With DFT (PBEsol), we obtain for ReCo3 intermetallic (space group P6_3/mmc) (keeping the ReIr3 lattice) (remark: doubtful) a density of states within about 0.2 eV of the Fermi energy of 1.223 states/eV per atom.
Calculations on MgIn7 intermetallic (space group Fm-3m) with r2SCAN meta-GGA (remark: doubtful) yield a density of states within about 0.2 eV of the Fermi energy of 0.308 states/eV per atom.
Calculations on SbB7P6As2 (space group P3m1) with MACE-MPA-0 (machine-learned potential) yield a lowest zone-center optical phonon frequency (negative if imaginary) of 22.51 1/cm.
With SevenNet-l3i5 (machine-learned potential), we obtain for tantalum iridium oxide (Ta2IrO6) (space group P-3m1) a lowest zone-center optical phonon frequency (negative if imaginary) of 76.43 1/cm.
With SCAN, we obtain for CdHgSe2 (space group P3m1) (remark: doubtful: it includes the strain energy of another functional's geometry) an E_form of -0.45 eV atom⁻¹.
With DFT-LDA, we obtain for VSn4 (space group I-42m) a theoretical band gap of 0.00 eV.
Calculations on AgCo4 intermetallic (space group I4/m) with DFT (PBEsol) yield a unit-cell edge length a of 5.673 Å, a unit-cell parameter c of 3.614 Å, a volumetric mass density of 9.814 g cm⁻³, an average nearest-neighbour interatomic distance of 2.419 Å, a shortest center-to-vertex distance in the Ag coordination polyhedron of 2.564 Å and a maximum first-shell Ag–neighbour separation r_max of 2.584 Å.
Calculations on ZrFeRu4 intermetallic (space group F-43m) with r2SCAN meta-GGA yield a volumetric mass density of 9.761 g cm⁻³, an average nearest-neighbour interatomic distance of 2.688 Å, a unit-cell edge length a of 7.212 Å and a ⟨d⟩ from the Ru site to its 6 NNs of 2.550 Å.
Calculations on Ga2Al2B3As7 (space group R3m) ((0001) plane strained biaxially by -1.5%) with HSE06 hybrid DFT yield a unit-cell edge length a of 3.677 Å, a unit-cell parameter c of 65.55 Å, a volumetric mass density of 4.869 g cm⁻³, an average nearest-neighbour interatomic distance of 2.218 Å, a shortest center-to-vertex distance in the As coordination polyhedron of 2.067 Å and a maximum first-shell As–neighbour separation r_max of 2.466 Å.
Calculations on La3Au3AsP2H3 (space group R3) with DFT (PBEsol) yield an atomic volume of 17.4 Å³ per atom.
Calculations on strontium aluminum niobium oxide (Sr2AlNbO6) (space group Fm-3m) with BEEF-vdW yield a ν_VRH of 0.237, a longitudinal wave velocity of the polycrystalline aggregate of 7.518 km/s, a transverse elastic wave velocity in the polycrystal of 4.412 km/s and an elastic-constant Debye temperature TD of 632.9 K.
Calculations on Hf3Rh4Ni intermetallic (space group P4/mmm) with DFT (PBEsol) yield an atomic volume of 15.6 Å³ per atom.
With DFT (PBEsol), we obtain for sodium iron aluminum hydride (NaFeAlH6) (space group P312) (+1.5% equibiaxial strain in (0001), other strain components zero) a conduction-band effective mass of 1.07 m0.
With rMS-RPBEl, we obtain for TiVS2Se2 (space group P-3m1) (remark: doubtful: it includes the strain energy of another functional's geometry) an E_form of -0.94 eV atom⁻¹.
Calculations on strontium calcium telluride (SrCa5Te6) (space group C2/m) with HSE06 hybrid DFT (remark: doubtful) yield a conduction-band effective mass of 0.34 m0.
Calculations on strontium hafnium tin oxide (Sr2HfSnO6) (space group Fm-3m) (pressure: 10 GPa) with TASK yield a conduction-band effective mass of 0.41 m0.
With r2SCAN meta-GGA, we obtain for Ca2Y3ScO8 (space group Cm) a theoretical lowest direct band-gap energy E_dir of 3.666 eV.
Calculations on FeGe4O4 (space group Ibam) with v2-sregTM yield a density of states within about 0.4 eV of the Fermi energy of 0.291 states/eV per atom.
Calculations on CH3Cl3Sn (space group Pnma) (pressure: 6 GPa) with rVV10 yield a theoretical band gap of 3.07 eV.
With DFT-LDA, we obtain for strontium molybdenum sulfide (Sr3MoS6) (space group C2/m) (remark: doubtful: it relaxed to a cell whose proportions differ from the given one's by over 8%) a density of states within about 0.2 eV of the Fermi energy of 0.264 states/eV per atom.
Calculations on Mo10B4AsP (space group I422) (under uniaxial strain of -1% in the [100] direction) with DFT (PBEsol) yield an atomic volume of 12.3 Å³ per atom.
Calculations on FePtNi2 intermetallic (space group P4/mmm) with PET-OMat-S (machine-learned potential) yield an E_form of -0.17 eV atom⁻¹.
With DFT (PBEsol), we obtain for BaSrMg2Si2 (space group P4mm) (-2.4% uniaxial strain along [100]) a density of states within about 0.2 eV of the Fermi energy of 0.105 states/eV per atom, a strain energy of 3.757 meV/atom and an axial stress under uniaxial loading (tensile positive) of -1.904 GPa.
Calculations on niobium tin selenide (Nb2Sn3Se10) (space group C2/m) with r2SCAN+rVV10 yield an E_form of -0.61 eV atom⁻¹.